1. SrAgO2 (C2/m), +1.2% uniaxial strain along [001]: DFT-PBEsol calculated lowest direct bandgap 0.868 eV
2. Al₃InSe₄ (#221), +1.6% uniaxial deformation along [110]: DFT-PBEsol E_strained − E_unstrained 0.771 meV per atom, uniaxial stress (+ tensile, − compressive) 0.631 GPa
3. Cs₂Na₂ZrS₃Se (#1), in the Cs₂Ag₂ZrS₃Se lattice: optB88-vdW calculated bandgap energy 2.6 eV
4. LaCo5Al2 (I4/mmm): PET-OMat-S (machine-learned potential) arithmetic mean of the Voigt and Reuss shear moduli 43.62 GPa, Hill-averaged Young's modulus 115.9 GPa, single-crystal elastic constant C11 184.1 GPa, single-crystal elastic constant C12 63.42 GPa, single-crystal elastic constant C13 94.57 GPa, single-crystal elastic constant C33 142.7 GPa